Computed values

With r²SCAN, we obtain for TiRhPdAu [Pmmm] an EFG V$_{zz}$ (Au) of -9.21 ×10²¹ V/m² and a quadrupole asymmetry parameter for gold of 0.92.
Calculations on Zn$_{6}$AuAg [R-3] with r²SCAN yield an EFG V$_{zz}$ (Au) of 15.1 ×10²¹ V/m², a quadrupole asymmetry parameter for gold of 0.01, a magnitude of C$_{Q}$(Au) of 200 MHz and a highest NQR transition frequency for Au of 100 MHz.
Calculations on In$_{2}$AuSr$_{3}$Ba$_{3}$ [P-62m] with r²SCAN yield an EFG V$_{zz}$ (Sr) of -1.79 ×10²¹ V/m² and a quadrupole asymmetry parameter for strontium of 0.35.
Calculations on HgCuRb$_{2}$Cl$_{6}$ [I4/mmm] with r2SCAN+U+rVV10 yield an EFG V$_{zz}$ (Hg) of -38.0 ×10²¹ V/m², a quadrupole asymmetry parameter for mercury of 0.00, a magnitude of C$_{Q}$(Hg) of 356 MHz and a highest NQR transition frequency for Hg of 178 MHz.